Relaxed structures from a DFT study of an As dangling bond (backed by one As, one Ga and one In) near the interface of Al2O3 on As-terminated In0.5Ga0.5As(001)

They can include metastable forms and reference structures, such as a clean host or a free molecule. Learned potentials proposed many of the starting structures, and made any amorphous part.

A reaction's end (Al58As56ClGa24H5In24O81), relaxed in r2SCAN:
249
Lattice="11.849 0 0 0 11.7451 0 -0.5169 -0.4714 31.2563" pbc="T T T"
As 7.847 2.417 0.107
As 4.111 4.753 0.209
As 2.171 1.704 0.363
As 10.629 4.778 0.403
H 5.147 5.877 0.373
As 8.054 7.667 0.351
As 0.576 6.522 0.539
As 3.444 9.341 0.607
Ga 8.897 0.468 1.186
In 5.664 8.44 1.546
As 8.985 9.724 1.454
In 0.044 2.727 1.563
Ga 2.814 11.495 1.613
In 5.632 2.959 1.667
Ga 2.55 5.662 1.915
Ga 8.982 5.823 1.914
In 11.516 8.576 2.065
As 4.303 1.188 3.128
As 10.126 1.403 3.138
As 7.36 4.341 3.162
As 4.107 7.077 3.24
As 1.399 10.14 3.233
As 7.345 9.612 3.291
As 1.489 4.018 3.363
As 10.17 7.038 3.648
Ga 8.737 2.824 4.62
In 5.972 11.562 4.605
Ga 2.942 2.603 4.718
In 5.716 5.65 4.74
Ga 2.816 8.629 4.665
In 11.59 11.539 4.675
In 0.009 5.508 4.893
Ga 8.704 8.425 4.978
As 1.459 1.191 6.139
As 7.467 1.292 6.141
As 4.266 10.097 6.073
As 4.207 4.113 6.217
As 10.09 4.145 6.241
As 1.524 7.161 6.215
As 10.077 10.058 6.227
As 7.278 7.027 6.343
In -0.108 2.666 7.648
Ga 2.848 5.639 7.641
Ga 2.857 11.499 7.6
In 5.823 2.669 7.668
Ga 8.727 5.608 7.725
In 5.734 8.635 7.698
In 11.717 8.588 7.674
Ga 8.765 11.555 7.661
As 4.193 1.215 9.12
As 10.135 1.232 9.131
As 1.454 4.198 9.097
As 4.176 7.097 9.124
As 10.091 7.126 9.138
As 1.501 10.051 9.112
As 7.378 10.107 9.121
As 7.373 4.155 9.175
Ga 2.828 2.73 10.546
Ga 8.78 2.709 10.582
In -0.175 5.624 10.588
In 5.756 5.651 10.617
Ga 2.814 8.54 10.586
Ga 8.734 8.634 10.592
In -0.106 11.518 10.584
In 5.8 11.536 10.641
As 1.44 1.317 12.02
As 1.405 7.096 12.043
As 7.347 7.157 12.039
As 4.223 9.976 12.03
As 7.407 1.321 12.068
As 10.119 4.13 12.087
As 4.162 4.165 12.083
As 10.129 10.093 12.064
Ga 2.837 11.523 13.333
Ga 8.7 5.645 13.43
Ga 8.814 -0.093 13.51
Ga 2.715 5.597 13.512
In -0.149 8.587 13.536
In -0.119 2.717 13.634
In 5.833 2.777 13.585
In 5.793 8.568 13.633
As 4.173 1.188 14.816
As 1.456 10.195 14.84
As 10.003 7.083 14.894
As 7.46 10.208 14.912
As 4.04 7.044 14.963
As 7.349 4.365 15.076
As 10.164 1.278 15.174
As 1.427 4.183 15.171
Ga 8.822 8.723 16.34
Ga 2.88 8.802 16.283
Ga 2.809 2.451 16.438
In 5.669 11.488 16.38
Ga 8.729 2.88 16.479
In 11.562 5.732 16.496
In 5.559 5.663 16.612
In -0.059 11.453 16.648
As 0.79 7.918 17.521
As 6.607 7.937 17.515
H 8.448 0.287 17.759
As 2.148 0.524 17.82
As 7.342 1.325 17.776
As 4.577 3.455 17.794
As 4.684 9.56 17.867
As 10.676 9.403 17.958
As 9.983 4.492 18.238
H 1.12 7.626 18.972
Al 3.002 3.977 19.427
O 9.627 -0.257 19.738
O 1.4 4.684 19.722
Al -0.165 3.749 19.845
O 6.88 5.908 19.82
Al 6.924 7.862 19.907
O 0.01 1.962 19.959
Al 8.635 5.722 19.956
Al 1.585 1.061 20.097
Al 7.483 1.753 20.197
O 6.948 9.636 20.177
O 4.55 0.391 20.289
O 8.775 7.495 20.4
Al 10.417 1.043 20.493
O 9.156 2.333 20.506
O 3.816 5.199 20.531
Al 8.345 10.678 20.525
Al 5.64 10.851 20.618
Al 4.521 2.016 20.697
O 2.741 2.527 20.653
O 6.13 2.831 20.681
Al 5.474 5.771 20.866
O 7.146 0.181 20.964
Al 2.118 5.883 21.006
O 5.456 7.538 21.077
O 1.159 -0.103 21.309
O 2.627 7.554 21.394
O 11.148 3.888 21.563
O 8.75 4.975 21.584
O 0.374 6.426 21.565
Al 9.856 8.258 21.654
O -0.307 8.919 21.861
O 9.129 9.876 21.89
Al 9.346 3.339 21.99
Al 4.14 8.344 21.993
O 4.728 10.063 21.992
O 10.513 0.731 22.269
Al 6.193 3.355 22.438
O 6.249 5.157 22.391
Al 1.077 7.866 22.4
Al 0.649 10.423 22.394
O 4.432 2.691 22.456
O 1.982 4.797 22.456
O 7.803 2.563 22.615
Al 0.181 5.023 22.595
Al 2.717 3.227 22.665
Al 7.941 5.925 22.896
O 9.3 7.183 22.988
O 1.917 9.404 23.056
Al 9.736 10.838 23.247
Al 11.423 1.856 23.303
O 1.243 2.46 23.25
O 10.101 2.998 23.641
Al 4.788 11 23.558
O 5.893 0.77 23.728
O 4.106 7.743 23.696
O 11.418 10.755 23.851
O 8.466 0.026 24.009
Al 7.483 1.491 23.985
O 3.533 0.539 24.069
O 1.25 7.26 24.082
O 7.099 7.075 24.214
O 6.13 3.182 24.288
O 11.423 5.189 24.273
O 6.119 10.02 24.349
Al 4.63 1.976 24.384
O 8.332 4.877 24.352
O 9.048 9.458 24.536
O 3.224 3.354 24.554
Al 8.812 7.734 24.624
Al 2.578 8.56 24.563
Al 5.399 7.212 24.758
O 3.747 9.993 24.832
Al 9.963 4.291 24.86
O -0.009 1.456 24.987
Al 7.693 10.459 24.964
Al 1.532 2.47 25.14
Al 6.695 4.669 25.067
O 5.131 5.506 25.228
Al 0.85 5.997 25.319
Al -0.113 -0.222 25.413
Al 3.014 -0.253 25.638
O 7.907 1.7 25.77
Al 3.624 4.653 25.764
O 2.534 5.966 25.925
O 9.543 7.018 25.993
Al 5.289 9.866 25.972
O 1.356 10.819 26.006
O 0.992 3.831 26.135
O 2.459 1.374 26.193
O 4.922 2.032 26.209
O 5.308 8.103 26.291
O 2.215 8.491 26.317
O 9.875 3.481 26.421
O 10.359 0.1 26.493
Al 9.518 1.695 26.598
O 7.057 10.247 26.591
Al 6.547 2.378 26.686
O 6.84 4.141 26.718
O 4.412 11.168 26.836
O 0.317 6.704 26.872
Al 10.636 7.564 27.221
O 11.153 9.282 27.273
O 3.491 3.902 27.409
Al 1.139 9.604 27.373
Al 3.473 2.087 27.469
Al 2.154 7.024 27.451
Al 1.098 3.729 27.902
Al 5.214 7.642 28.029
Al 10.592 10.85 28.013
O 3.836 6.564 28.248
O 6.853 2.033 28.341
Al 9.689 3.761 28.275
Al 6.762 4.887 28.318
Al 7.612 10.063 28.274
O 9.348 2.002 28.356
O 6.599 6.619 28.423
O 1.802 2.175 28.479
O 8.347 8.54 28.513
O 0.413 11.168 28.491
O 11.353 4.154 28.637
O 8.951 11.19 28.552
Al 4.725 11.269 28.605
O 1.683 5.329 28.69
O 1.771 8.458 28.66
O 4.712 9.186 28.741
O 4.395 1.384 28.848
O 8.466 4.96 28.753
O 10.355 6.799 28.826
Al 3.609 4.923 28.951
O 6.491 11.231 29.04
Al 8.444 6.906 29.114
O 2.957 11.036 29.106
Al 7.997 0.884 29.165
O 5.402 4.146 29.16
Al 1.582 0.521 29.32
Al -0.082 5.757 29.362
Al 5.629 2.401 29.602
Al 3.077 9.288 29.557
H 10.975 8.799 30.111
H 11.039 9.472 30.428
Cl 10.226 0.096 31.048

A reaction's end (Al58As56ClGa24H5In24O81), relaxed in r2SCAN:
249
Lattice="11.849 0 0 0 11.7451 0 -0.5169 -0.4714 31.2563" pbc="T T T"
H 0.214 0.23 0.123
As 4.084 4.715 0.2
As 1.329 1.228 0.295
As 7.874 2.05 0.271
As 7.909 7.65 0.278
As 10.521 4.843 0.394
H 5.183 5.739 0.441
As 0.565 6.482 0.452
As 3.399 9.363 0.62
As 9.266 9.649 0.706
In 5.671 8.667 1.613
In 11.595 2.886 1.743
In 5.666 2.963 1.689
In 11.533 8.635 1.744
Ga 2.707 11.447 1.698
Ga 8.307 11.703 1.799
Ga 2.52 5.714 1.87
Ga 8.887 5.944 1.887
As 4.079 1.329 3.072
As 9.958 1.316 3.127
As 7.309 4.413 3.153
As 4.064 7.163 3.207
As 1.255 10.131 3.233
As 7.082 10.149 3.305
As 1.354 4.163 3.358
As 10.062 7.316 3.494
Ga 8.611 2.827 4.601
In 5.558 -0.072 4.745
Ga 2.768 2.724 4.713
In 5.629 5.72 4.72
Ga 2.686 8.648 4.652
In 11.515 11.603 4.692
In 11.626 5.696 4.806
Ga 8.568 8.746 4.784
As 1.342 1.286 6.145
As 7.265 1.366 6.122
As 4.097 4.199 6.193
As 9.952 4.233 6.168
As 1.376 7.208 6.193
As 7.21 7.225 6.184
As 4 10.137 6.166
As 9.963 10.171 6.223
Ga 8.611 -0.091 7.632
In 11.606 2.784 7.613
Ga 2.725 5.708 7.618
Ga 8.598 5.746 7.621
In 5.701 2.776 7.684
In 5.634 8.705 7.657
In 11.591 8.666 7.654
Ga 2.672 11.579 7.66
As 4.08 1.291 9.116
As 10.006 1.329 9.087
As 1.348 4.266 9.081
As 7.27 4.291 9.126
As 4.068 7.171 9.087
As 9.974 7.192 9.102
As 1.336 10.123 9.139
As 7.264 10.177 9.098
Ga 2.725 2.801 10.543
Ga 8.671 2.816 10.538
In 5.697 -0.137 10.628
In 11.592 -0.128 10.583
In 5.644 5.739 10.603
In 11.568 5.701 10.563
Ga 2.71 8.611 10.565
Ga 8.628 8.701 10.57
As 1.342 1.378 12.007
As 7.321 1.399 12.032
As 1.314 7.158 12.021
As 7.255 7.221 12.027
As 4.13 10.036 12.007
As 4.076 4.228 12.07
As 10.031 4.196 12.062
As 10.02 10.152 12.055
Ga 2.751 -0.165 13.316
Ga 8.618 5.703 13.414
Ga 8.718 -0.026 13.494
Ga 2.632 5.661 13.496
In 11.617 8.652 13.522
In -0.202 2.787 13.62
In 5.757 2.837 13.573
In 5.707 8.637 13.62
As 4.11 1.231 14.795
As 1.391 10.241 14.829
As 3.969 7.1 14.946
As 9.934 7.128 14.879
As 7.377 10.268 14.902
As 7.293 4.408 15.066
As 10.099 1.324 15.151
As 1.362 4.237 15.153
Ga 8.749 8.77 16.317
Ga 2.822 8.852 16.285
In 5.597 -0.206 16.391
Ga 2.764 2.509 16.42
Ga 8.683 2.917 16.473
In 11.503 5.779 16.484
In -0.115 -0.24 16.637
In 5.494 5.709 16.584
As 0.727 7.966 17.506
As 6.562 7.959 17.508
H 8.418 0.305 17.724
As 4.566 3.49 17.744
As 2.112 0.563 17.789
As 7.315 1.348 17.776
As 10.609 9.451 17.93
As 4.648 9.585 17.874
As 10 4.485 18.242
H 1.044 7.668 18.958
Al 3.04 3.945 19.444
O 9.646 -0.232 19.729
O 1.442 4.664 19.743
O 6.912 5.89 19.809
Al -0.133 3.751 19.855
Al 6.955 7.844 19.895
O 0.036 1.966 19.969
Al 8.665 5.703 19.967
Al 1.607 1.058 20.091
Al 7.51 1.744 20.201
O 6.986 9.623 20.154
O 4.573 0.363 20.296
O 8.807 7.481 20.387
Al 10.447 1.049 20.503
O 9.179 2.333 20.519
Al 8.38 10.669 20.506
O 2.781 2.489 20.648
O 3.861 5.156 20.556
Al 5.678 10.83 20.608
O 6.142 2.799 20.705
Al 4.54 1.97 20.763
Al 5.516 5.747 20.871
O 7.176 0.165 20.955
Al 2.171 5.835 21.039
O 5.497 7.518 21.069
O 1.184 -0.111 21.297
O 2.68 7.515 21.388
O 11.175 3.891 21.571
O 8.78 4.957 21.595
O 0.431 6.395 21.586
Al 9.891 8.246 21.641
O -0.263 8.905 21.841
O 9.171 9.868 21.867
Al 9.392 3.326 22.011
Al 4.187 8.327 21.985
O 4.794 10.041 21.995
O 10.545 0.72 22.275
O 6.287 5.136 22.398
Al 1.126 7.861 22.366
Al 0.693 10.416 22.393
O 4.456 2.665 22.493
Al 6.23 3.335 22.457
O 2.015 4.745 22.493
O 7.849 2.559 22.641
Al 0.217 4.996 22.621
Al 2.743 3.182 22.764
Al 7.979 5.899 22.915
O 9.345 7.161 22.97
O 1.994 9.4 23
Al 9.786 10.832 23.223
O 1.272 2.389 23.334
Al 11.447 1.784 23.38
Al 4.871 10.984 23.556
O 5.96 0.757 23.728
O 10.162 2.983 23.667
O 4.162 7.719 23.688
O -0.395 10.735 23.844
O 8.539 0.032 24.011
Al 7.542 1.487 24.017
O 3.602 0.522 24.086
O 1.283 7.299 24.063
O 7.151 7.065 24.208
O 6.171 3.159 24.305
O -0.361 5.168 24.314
Al 4.698 1.944 24.413
O 8.374 4.852 24.383
O 6.213 10.017 24.352
Al 2.648 8.579 24.518
O 9.108 9.445 24.507
O 3.276 3.291 24.608
Al 8.867 7.726 24.601
Al 5.454 7.195 24.76
O 3.848 9.973 24.809
Al 10.014 4.263 24.903
Al 7.784 10.465 24.968
O -0.013 1.361 25.067
Al 6.738 4.63 25.102
Al 1.546 2.36 25.225
O 5.178 5.49 25.239
Al 0.876 6.083 25.298
Al -0.122 -0.344 25.488
Al 3.083 -0.297 25.627
O 7.963 1.652 25.819
Al 3.672 4.619 25.771
O 1.449 10.708 25.836
O 2.535 5.887 25.908
O 9.631 6.992 25.941
Al 5.381 9.854 25.966
O 5.011 1.952 26.239
O 1.023 3.679 26.232
O 2.52 1.29 26.274
O 5.39 8.097 26.294
O 2.329 8.414 26.261
O 9.914 3.425 26.452
O 10.344 -0.025 26.572
Al 9.599 1.606 26.646
O 7.153 10.273 26.592
O 6.857 4.086 26.748
Al 6.621 2.32 26.76
O 0.376 6.689 26.904
O 4.453 11.094 26.864
O 11.273 9.263 27.129
Al 10.681 7.574 27.192
Al 1.247 9.552 27.256
O 3.609 3.872 27.412
Al 2.244 6.984 27.431
Al 3.58 2.061 27.486
Al 1.143 3.674 27.964
Al 5.277 7.627 28.029
O 3.912 6.521 28.223
Al 10.746 10.688 28.202
O 0.612 11.254 28.198
Al 9.738 3.711 28.29
Al 6.795 4.826 28.346
Al 7.738 10.058 28.258
O 9.42 1.949 28.41
O 6.945 2.052 28.44
O 6.652 6.566 28.374
O 8.405 8.488 28.396
O 1.942 2.182 28.59
O 1.904 8.451 28.582
Al 4.807 11.227 28.624
O -0.45 4.119 28.683
O 1.749 5.296 28.678
O 9.076 11.148 28.739
O 8.502 4.904 28.755
O 10.356 6.741 28.752
O 4.772 9.154 28.789
O 4.495 1.352 28.866
Al 3.672 4.891 28.949
Al 8.471 6.855 29.028
O 6.58 11.205 29.004
Al 1.669 0.493 29.216
Al 8.043 0.824 29.213
O 5.457 4.109 29.243
O 3.06 11.054 29.213
Al -0.034 5.776 29.264
Al 3.121 9.282 29.57
Al 5.697 2.354 29.695
Cl 11.323 9.488 30.088
H 8.926 9.477 30.515

A reaction's end (Al58As56ClGa24H5In24O81), relaxed in r2SCAN:
249
Lattice="11.849 0 0 0 11.7451 0 -0.5169 -0.4714 31.2563" pbc="T T T"
As 7.904 2.019 0.24
As 4.094 4.692 0.196
As 8.024 7.68 0.249
As 9.461 9.697 0.268
As 1.458 1.272 0.384
As 10.567 4.807 0.405
H 5.219 5.69 0.433
As 0.571 6.505 0.516
As 3.436 9.283 0.611
In 5.711 2.876 1.641
In 5.754 8.629 1.568
Ga 2.701 11.318 1.738
Ga 8.546 11.504 1.727
In 11.376 8.668 1.782
In 11.602 2.931 1.871
Ga 2.552 5.729 1.867
Ga 8.895 5.907 1.858
As 4.074 1.292 3.036
As 9.984 1.28 3.142
As 7.316 4.366 3.124
As 4.12 7.154 3.196
As 7.169 10.109 3.245
As 1.239 10.047 3.253
As 1.426 4.187 3.401
As 10.04 7.25 3.511
Ga 8.624 2.798 4.595
Ga 2.803 2.689 4.723
In 5.66 5.684 4.705
Ga 2.726 8.613 4.654
In 5.608 11.623 4.667
In 11.549 11.581 4.703
In 11.651 5.687 4.827
Ga 8.571 8.705 4.781
As 7.271 1.329 6.101
As 4.042 10.127 6.14
As 1.368 1.264 6.155
As 4.128 4.174 6.193
As 9.969 4.208 6.165
As 1.405 7.195 6.206
As 7.22 7.19 6.191
As 9.978 10.139 6.212
In 11.62 2.762 7.612
Ga 2.746 5.682 7.618
Ga 8.618 5.723 7.621
In 5.648 8.683 7.649
Ga 8.626 11.625 7.617
In 5.726 2.745 7.676
In 11.609 8.652 7.656
Ga 2.709 11.557 7.65
As 4.1 1.273 9.117
As 10.015 1.305 9.08
As 1.362 4.245 9.08
As 7.287 4.266 9.123
As 4.082 7.154 9.087
As 9.991 7.174 9.102
As 1.361 10.109 9.134
As 7.279 10.155 9.093
Ga 2.739 2.783 10.54
Ga 8.686 2.795 10.535
In 5.715 -0.157 10.624
In 11.609 -0.145 10.574
In 5.66 5.719 10.595
In 11.584 5.684 10.56
Ga 2.724 8.594 10.563
Ga 8.643 8.685 10.565
As 1.351 1.365 12.006
As 7.332 1.385 12.031
As 1.324 7.145 12.022
As 7.265 7.207 12.024
As 4.141 10.024 12.007
As 4.086 4.217 12.068
As 10.041 4.182 12.061
As 10.033 10.14 12.052
Ga 2.76 -0.176 13.314
Ga 8.628 5.692 13.411
Ga 8.729 -0.038 13.49
Ga 2.641 5.65 13.495
In -0.224 8.641 13.519
In -0.193 2.775 13.618
In 5.766 2.826 13.567
In 5.717 8.624 13.616
As 4.114 1.227 14.794
As 1.395 10.234 14.828
As 3.975 7.092 14.947
As 9.939 7.122 14.878
As 7.384 10.259 14.899
As 7.297 4.402 15.064
As 10.103 1.318 15.152
As 1.365 4.23 15.154
Ga 2.824 8.845 16.281
Ga 8.755 8.765 16.316
In 5.601 -0.214 16.383
Ga 2.765 2.503 16.418
Ga 8.682 2.911 16.469
In 11.504 5.775 16.485
In -0.112 -0.246 16.633
In 5.501 5.706 16.585
As 0.728 7.962 17.509
As 6.561 7.962 17.51
H 8.413 0.304 17.731
As 2.109 0.565 17.79
As 7.311 1.347 17.775
As 4.558 3.491 17.754
As 10.612 9.448 17.931
As 4.643 9.586 17.871
As 9.983 4.5 18.247
H 1.046 7.665 18.961
Al 3.019 3.972 19.433
O 9.633 -0.221 19.736
O 1.419 4.686 19.743
O 6.891 5.908 19.817
Al -0.155 3.772 19.863
Al 6.933 7.861 19.898
O 0.019 1.987 19.968
Al 8.644 5.718 19.966
Al 1.592 1.083 20.081
Al 7.496 1.758 20.198
O 6.963 9.639 20.163
O 4.558 0.384 20.295
O 8.787 7.496 20.389
Al 10.43 1.067 20.501
O 9.163 2.351 20.525
O 3.839 5.185 20.543
Al 8.361 10.683 20.507
O 2.765 2.52 20.642
Al 5.659 10.851 20.617
Al 4.527 1.999 20.737
O 6.133 2.819 20.7
Al 5.492 5.768 20.872
O 7.161 0.182 20.96
Al 2.147 5.865 21.027
O 5.473 7.537 21.076
O 1.166 -0.088 21.286
O 2.651 7.545 21.381
O 11.169 3.894 21.592
O 8.758 4.971 21.596
O 0.405 6.41 21.594
Al 9.871 8.257 21.641
O -0.281 8.92 21.819
O 9.152 9.88 21.87
Al 9.366 3.345 22.02
Al 4.158 8.347 21.987
O 4.762 10.061 21.998
O 10.53 0.747 22.279
O 6.26 5.151 22.399
Al 1.102 7.881 22.363
Al 0.678 10.426 22.362
O 4.441 2.681 22.482
Al 6.21 3.349 22.454
O 2.021 4.796 22.492
O 7.827 2.567 22.643
Al 0.218 5.01 22.636
Al 2.741 3.226 22.731
Al 7.951 5.915 22.914
O 9.319 7.174 22.972
O 1.972 9.423 23.003
Al 9.767 10.85 23.215
Al 11.446 1.86 23.327
O 1.264 2.46 23.288
Al 4.826 10.997 23.563
O 5.924 0.763 23.727
O 10.136 3.017 23.68
O 4.123 7.734 23.689
O 11.44 10.72 23.82
O 8.505 0.024 24.01
Al 7.512 1.485 24.005
O 3.565 0.532 24.102
O 1.24 7.346 24.069
O 7.122 7.077 24.213
O 6.141 3.17 24.3
O -0.378 5.195 24.322
Al 4.669 1.958 24.412
O 8.338 4.869 24.381
O 6.165 10.022 24.35
Al 2.612 8.588 24.536
O 9.095 9.443 24.517
O 3.249 3.307 24.604
Al 8.854 7.721 24.613
Al 5.42 7.197 24.751
O 3.799 9.983 24.829
Al 9.987 4.312 24.911
O 0.027 1.381 24.98
Al 7.748 10.443 24.951
Al 6.699 4.642 25.1
Al 1.56 2.387 25.199
O 5.13 5.496 25.241
Al 0.796 6.17 25.32
Al -0.096 -0.292 25.398
Al 3.06 -0.288 25.658
O 7.941 1.669 25.797
Al 3.611 4.641 25.78
O 2.454 5.897 25.92
O 9.643 6.97 25.931
O 1.396 10.745 25.941
Al 5.355 9.846 25.972
O 4.986 1.966 26.235
O 0.992 3.647 26.247
O 2.503 1.304 26.28
O 5.342 8.089 26.285
O 2.275 8.43 26.292
O 10.402 0.067 26.516
O 9.887 3.461 26.457
Al 9.562 1.667 26.615
O 7.142 10.216 26.583
Al 6.597 2.331 26.747
O 6.836 4.096 26.744
O 0.305 6.766 26.925
O 4.452 11.104 26.866
Al 10.547 7.604 27.29
O 11.202 9.288 27.298
Al 1.189 9.538 27.319
O 3.564 3.876 27.418
Al 3.571 2.062 27.495
Al 2.169 6.974 27.463
Al 1.124 3.658 27.971
Al 5.233 7.604 28.014
Al 10.708 10.863 28.054
O 3.863 6.515 28.224
O 8.537 8.4 28.24
Al 7.771 9.963 28.238
Al 9.719 3.699 28.316
Al 6.777 4.845 28.341
O 9.408 1.927 28.383
O 6.932 2.003 28.407
O 6.626 6.584 28.377
O 0.565 11.167 28.418
O 1.928 2.16 28.605
O 1.86 8.458 28.636
Al 4.826 11.219 28.622
O -0.466 4.081 28.709
O 1.706 5.297 28.685
O 9.073 11.108 28.655
O 8.481 4.896 28.762
O 10.361 6.712 28.846
O 4.764 9.139 28.77
O 4.498 1.342 28.869
Al 3.652 4.884 28.963
O 6.604 11.133 28.982
Al 8.466 6.838 29.092
Al 8.016 0.769 29.195
O 5.449 4.095 29.217
O 3.078 11.039 29.216
Al 1.71 0.487 29.273
Al -0.055 5.721 29.351
Al 3.139 9.268 29.578
Al 5.719 2.349 29.693
H 0.164 8.875 30.056
H 11.297 8.959 30.247
Cl 10.829 -0.168 31.04

A reaction's end (Al58As56ClGa24H5In24O81), relaxed in r2SCAN:
249
Lattice="11.849 0 0 0 11.7451 0 -0.5169 -0.4714 31.2563" pbc="T T T"
As 1.08 1.028 0.184
As 4.088 4.73 0.222
As 7.851 2.06 0.275
As 10.532 4.843 0.408
As 7.847 7.678 0.39
H 5.188 5.756 0.46
As 0.58 6.48 0.582
As 3.32 9.353 0.611
As 9.254 9.665 0.765
In 11.715 2.809 1.603
Ga 2.564 11.499 1.575
In 5.611 2.943 1.708
In 5.575 8.739 1.672
Ga 8.321 -0.004 1.858
Ga 8.88 5.895 1.915
In 11.513 8.656 1.852
Ga 2.547 5.678 1.95
As 4.012 1.302 3.051
As 9.985 1.379 3.116
As 7.28 4.39 3.161
As 4.05 7.175 3.256
As 1.267 10.16 3.263
As 7.062 10.176 3.33
As 1.318 4.124 3.367
As 10.021 7.292 3.525
Ga 8.61 2.824 4.61
In 5.513 -0.043 4.747
Ga 2.755 2.712 4.715
In 5.629 5.718 4.74
Ga 2.662 8.662 4.689
In 11.491 11.626 4.687
In 11.62 5.676 4.817
Ga 8.539 8.751 4.807
As 7.248 1.369 6.127
As 1.33 1.283 6.162
As 4.081 4.197 6.199
As 9.937 4.234 6.187
As 1.354 7.204 6.209
As 7.197 7.224 6.209
As 3.993 10.145 6.19
As 9.951 10.18 6.225
Ga 8.595 -0.088 7.635
In 11.598 2.785 7.624
Ga 2.714 5.708 7.626
Ga 8.594 5.749 7.639
In 5.691 2.782 7.688
In 5.622 8.711 7.675
In 11.575 8.673 7.66
Ga 2.659 11.583 7.676
As 4.073 1.297 9.127
As 9.994 1.331 9.093
As 1.34 4.268 9.093
As 7.261 4.292 9.138
As 4.056 7.171 9.098
As 9.967 7.199 9.117
As 7.258 10.18 9.112
As 1.325 10.122 9.151
Ga 8.665 2.818 10.545
In 5.69 -0.132 10.635
In 11.584 -0.124 10.587
Ga 2.72 2.804 10.552
In 5.637 5.742 10.609
In 11.564 5.706 10.571
Ga 2.701 8.613 10.574
Ga 8.621 8.707 10.581
As 1.338 1.379 12.014
As 7.318 1.401 12.041
As 1.31 7.159 12.034
As 7.248 7.223 12.035
As 4.125 10.038 12.015
As 4.071 4.233 12.08
As 10.027 4.199 12.07
As 10.017 10.156 12.065
Ga 2.746 -0.163 13.322
Ga 8.616 5.708 13.417
Ga 8.716 -0.022 13.499
Ga 2.631 5.665 13.506
In 11.615 8.659 13.529
In -0.201 2.791 13.623
In 5.755 2.842 13.575
In 5.702 8.639 13.626
As 4.109 1.234 14.798
As 1.393 10.243 14.841
As 9.933 7.133 14.882
As 7.378 10.268 14.905
As 3.968 7.102 14.961
As 7.293 4.412 15.068
As 10.104 1.327 15.155
As 1.365 4.237 15.162
Ga 8.752 8.774 16.32
Ga 2.822 8.854 16.299
In 5.598 -0.207 16.387
Ga 2.767 2.507 16.426
Ga 8.686 2.919 16.466
In 11.507 5.786 16.48
In -0.113 -0.237 16.644
In 5.5 5.709 16.59
As 0.726 7.968 17.516
As 6.565 7.963 17.509
H 8.423 0.302 17.715
As 2.12 0.562 17.796
As 7.322 1.345 17.764
As 4.579 3.478 17.75
As 10.61 9.453 17.937
As 4.656 9.592 17.886
As 10.001 4.491 18.234
H 1.038 7.661 18.967
Al 3.046 3.949 19.434
O 9.65 -0.23 19.727
O 1.449 4.667 19.726
Al -0.128 3.753 19.831
O 6.927 5.89 19.802
Al 6.967 7.848 19.89
O 0.041 1.969 19.959
Al 8.678 5.707 19.965
Al 1.613 1.063 20.094
O 6.996 9.626 20.149
Al 7.518 1.746 20.181
O 4.577 0.378 20.289
O 8.813 7.485 20.399
Al 10.451 1.055 20.493
O 9.183 2.339 20.508
O 3.871 5.164 20.544
Al 8.384 10.675 20.506
Al 5.679 10.836 20.582
Al 4.559 1.99 20.74
O 2.785 2.504 20.664
O 6.165 2.813 20.694
O 7.178 0.172 20.943
Al 5.529 5.748 20.861
Al 2.181 5.85 21.015
O 5.513 7.518 21.06
O 1.181 -0.098 21.303
O 2.694 7.53 21.366
O 11.179 3.891 21.549
O 0.438 6.411 21.55
O 8.793 4.966 21.596
Al 9.895 8.256 21.65
O -0.261 8.916 21.847
O 9.171 9.878 21.875
Al 9.397 3.329 22
Al 4.205 8.333 21.965
O 4.807 10.047 21.979
O 10.542 0.733 22.268
Al 1.139 7.871 22.342
Al 6.247 3.342 22.448
O 6.301 5.146 22.395
Al 0.693 10.427 22.396
O 4.478 2.681 22.476
O 2.017 4.758 22.469
O 7.862 2.563 22.642
Al 0.218 5.009 22.577
Al 2.753 3.189 22.709
Al 7.991 5.912 22.912
O 9.363 7.168 22.984
O 1.996 9.409 22.989
Al 9.79 10.851 23.221
O 1.284 2.404 23.301
Al 11.458 1.803 23.357
Al 4.885 10.996 23.537
O 5.97 0.766 23.721
O 10.166 2.992 23.657
O 4.182 7.728 23.669
O -0.393 10.762 23.845
O 8.546 0.036 24.027
Al 7.549 1.493 24.019
O 1.327 7.278 24.023
O 3.61 0.537 24.055
O 7.166 7.081 24.212
O 6.185 3.165 24.3
O -0.356 5.172 24.269
Al 4.703 1.957 24.393
O 8.391 4.868 24.382
O 6.223 10.031 24.35
Al 2.665 8.585 24.488
O 9.124 9.444 24.522
O 3.284 3.311 24.579
Al 8.88 7.725 24.617
Al 5.465 7.197 24.748
O 3.856 9.991 24.783
Al 10.031 4.272 24.888
O -0.001 1.405 25.048
Al 7.795 10.46 24.977
Al 6.763 4.626 25.099
Al 1.565 2.398 25.184
O 5.215 5.493 25.243
Al 0.945 6.015 25.225
Al -0.111 -0.291 25.477
Al 3.087 -0.275 25.597
O 7.962 1.663 25.828
Al 3.706 4.617 25.759
O 1.451 10.749 25.813
O 2.6 5.914 25.866
O 9.624 6.994 25.982
Al 5.375 9.863 25.951
O 2.523 1.32 26.23
O 5.005 1.965 26.224
O 1.032 3.74 26.181
O 2.338 8.47 26.231
O 5.361 8.103 26.282
O 9.906 3.469 26.46
O 10.365 0.033 26.58
O 7.16 10.232 26.6
Al 9.587 1.651 26.667
O 6.882 4.082 26.75
Al 6.608 2.313 26.764
O 0.433 6.68 26.781
O 4.448 11.105 26.849
Al 10.794 7.563 27.111
O 11.27 9.278 27.111
Al 1.252 9.616 27.245
O 3.615 3.878 27.398
Al 2.229 7.039 27.351
Al 3.555 2.066 27.476
Al 1.104 3.666 27.926
Al 5.158 7.648 28.004
O 3.822 6.53 28.207
Al 10.743 10.73 28.174
O 0.62 11.237 28.188
Al 9.697 3.784 28.307
Al 6.759 4.817 28.334
Al 7.714 10.06 28.28
O 9.388 2.012 28.424
O 6.922 2.061 28.448
O 6.481 6.553 28.415
O 1.899 2.179 28.538
O 1.867 8.467 28.548
O 8.341 8.468 28.512
Al 4.772 11.234 28.619
O 11.368 4.174 28.663
O 8.484 5.068 28.744
O 1.75 5.212 28.729
O 9.06 11.162 28.71
O 4.722 9.167 28.784
O 4.47 1.358 28.853
Al 3.638 4.886 28.948
O 10.735 6.928 28.854
O 6.552 11.206 29.001
Al 8.028 0.839 29.231
O 5.436 4.104 29.241
Al 8.072 6.922 29.219
O 3.031 11.061 29.204
Al 1.628 0.511 29.273
H 10.839 7.771 29.42
Al 0.118 5.669 29.46
Al 3.069 9.295 29.573
Al 5.665 2.349 29.71
Cl 11.26 9.466 30.078
H 8.881 9.486 30.57
